DFT results

r2SCAN+U+rVV10 run on LiCrF6 (Pna21) finished: density = 3.07 g/cm³, energy above competing phases = 34 meV/atom
r²SCAN run on RhZnAl2 (P4/mmm), (110) surface finished: surface energy = 0.94 J/m²
r²SCAN run on V₃Hf₂KO₁₂ (R3̄c, rhombohedral) finished: magnetic moment = 0.00 μB per atom
r2SCAN+rVV10 run on NbCsTe₃ (P6₃/mmc, hexagonal) finished: density = 5.69 g/cm³, energy above competing phases = 26 meV/atom, cohesive energy = 3.78 eV/atom, states at Fermi level = 0.43 per eV per atom
r²SCAN run on AuYGe (P6₃mc, hexagonal), (101̄2) surface plane, a different cut finished: surface energy = 1.19 J/m²
r²SCAN run on Mg4MnTaN6 (C2), (131) surface finished: surface energy = 1.12 J/m²
r2SCAN+rVV10 run on MgCa₃Te₄ (R3̄m, rhombohedral) finished: formation energy = -1.68 eV per atom
r²SCAN run on orthorhombic TiLa₂O₅ finished: mean surface energy of the equilibrium shape = 0.81 J/m², share of the equilibrium shape on its main form of face = 59 %, flatness of the equilibrium shape = 1.25, elongation of the equilibrium shape = 1.3, sphericity of the equilibrium shape = 0.87, formation energy of a 5 nm particle = -3.571 eV per atom
r²SCAN run on Hf2Ta4Rh5Ir2Sb7 (C2), interstitial He (remark: in a cell of 20 atoms) finished: binding energy of one added He atom = -0.58 eV, volume that one added He atom takes up = 2.5 Å³
r²SCAN run on Al₆Be₂Os₃Y (P6/mmm, hexagonal), (202̄1) surface plane finished: work function = 4.26 eV
HSE06 run on PdZn₁₇HgTe₁₈ (Pmn2₁, orthorhombic) finished: computed band gap = 1.41 eV
r²SCAN run on Rh₃YO₆ (C2/m, monoclinic), (101̄) surface plane finished: surface energy = 1.36 J/m²
r²SCAN run on Ti4C3Bi2 (P-3m1) finished: magnetic moment = 0.00 μB per atom
r²SCAN run on Hf3Pt2CuInGe2 (P3m1) finished: shear modulus = 68 GPa, Young's modulus = 177 GPa
G0W0 with spin-orbit coupling run on SnInAgSe₂S₂ (Imma, orthorhombic) finished: computed band gap = 1.11 eV
HSE06 run on SrB₂O₄ (P2₁/c, monoclinic) finished: magnetic moment = 0.00 μB per atom